Simulation summary

formula & case & method & shortest C(adsorbate)-W(surface) bond length [angstrom] \\
\hline
imidazole adsorbed on bare W(110) & associative (non-dissociative) adsorption at 0.88 nm⁻² & rev-vdW-DF2 & 2.17 \\